{"compound": "Fm-3m Ag(111) on P-3m1 MgBr2(0001)", "method": "r2SCAN+rVV10 with HSE06 band edges", "remark": "this method failed a lab check: a barrier's change between two metals on one substrate", "electron barrier [eV]": 1.33, "hole barrier [eV]": 4.13}
{"compound": "RuO2(110)/1L-MoTe2 contact", "method": "r2SCAN+rVV10 with HSE06 band edges", "remark": "this method failed a lab check: a barrier's change between two contacts, against spectra", "electron barrier [eV]": 1.06, "hole barrier [eV]": 0.314}